First-principles data

Co(0001)/1L-ZrSe2 junction; r²SCAN+rVV10; work of separation without relaxation 1.255 J m⁻²; vertical separation dz at the interface 2.243 Å; contact work function 5.043 eV; vacuum level change (sheet-covered minus bare surface) -0.034 eV
Zn(0001)/1L-SnSe junction; r²SCAN+rVV10; work of separation without relaxation 0.570 J m⁻²; vertical separation dz at the interface 3.021 Å; contact work function 4.259 eV; vacuum level change (sheet-covered minus bare surface) -0.206 eV